diamond cubic silicon (Fd3̄m, No. 227), Tc interstitial (Tcᵢ), charge -1, spin 1, about Td symmetry, nucleus: Si with 4 Si at 2.35 to 2.36 Å, 8.17 Å from the atom with the most spin, mean of 12 alike
functional: PBEsol on HSE06 geometries
remark: sensitive to the k-mesh
integrated spin magnetization in the atom's Voronoi volume: 0.007 electrons

4H-silicon carbide (P6₃mc, No. 186), Cr atom occupying a Si lattice site (CrSi), 4H polytype, charge -2, spin 2, on the quasi-cubic site of Si, about C3v symmetry, nucleus: Si with 4 C at 1.83 to 1.92 Å, 3.09 Å from the atom with the most spin, mean of 3 alike
functional: PBEsol on HSE06 geometries
integrated spin magnetization in the atom's Voronoi volume: 0.040 electrons